First-principles data

Formula & System & Theory & Remark & Reaction energy of the conversion [eV] \\
\hline
clean MgO(100) & reaction Mg* + SnCl4(g) → [1 Sn in Mg's place, with 2 Cl adsorbed]* + MgCl2(g) at a top Mg atom (originally bonded to 5 O), 1.41 nm² slab cell & RPBE//r2SCAN+rVV10 & not checked against measurements & 0.70 \\
clean (101) surface of anatase TiO$_2$ & reaction Ti* + TaCl5(g) → [1 Ta in Ti's place, with 1 Cl adsorbed]* + TiCl4(g) at a top Ti atom (originally bonded to 5 O), 1.55 nm² slab cell & rev-vdW-DF2//r2SCAN+rVV10 & not checked against measurements & -1.02 \\
bare wz-ZnO(10-10) & reaction Zn* + SnCl4(g) → [1 Sn in Zn's place, with 2 Cl adsorbed]* + ZnCl2(g) at a top Zn atom (originally bonded to 3 O), 1.34 nm² slab cell & rev-vdW-DF2//r2SCAN+rVV10 & not checked against measurements & -1.53 \\
Al$_2$O$_3$(0001) (α phase, bare surface) & reaction Al* + HfCl4(g) → [1 Hf in Al's place, with 1 Cl adsorbed]* + AlCl3(g) at a top Al atom (originally bonded to 3 O), 1.37 nm² slab cell & HSE06-D3(BJ)//r2SCAN+rVV10 & not checked against measurements & -0.55 \\
bare amorphous HfO$_2$ surface & reaction Hf* + 2 BBr3(g) → [2 B in Hf's place, with 2 Br adsorbed]* + HfBr4(g) at a top Hf atom (originally bonded to 5 O), 1.19 nm² slab cell & RPBE//r2SCAN+rVV10 & not checked against measurements; one patch of a glass that a learned potential made; the new atom lies far from the old one's site & -3.96 \\
clean (111) surface of bixbyite In$_2$O$_3$ & reaction In* + GaCl3(g) → [1 Ga in In's place]* + InCl3(g) at a top In atom (originally bonded to 5 O), 1.78 nm² slab cell & HSE06-D3(BJ)//r2SCAN+rVV10 & not checked against measurements & 0.27 \\
clean (-111)-oriented slab of monoclinic ZrO$_2$ & reaction Zr* + HfCl4(g) → [1 Hf in Zr's place]* + ZrCl4(g) at a top Zr atom (originally bonded to 6 O), 1.33 nm² slab cell & r2SCAN+rVV10 & not checked against measurements & -0.02 \\
bare NiO(100) & reaction Ni* + NbF5(g) → [1 Nb in Ni's place, with 3 F adsorbed]* + NiF2(g) at a top Ni atom (originally bonded to 5 O), 1.38 nm² cell & rev-vdW-DF2//r2SCAN+rVV10 & not checked against measurements & 0.97 \\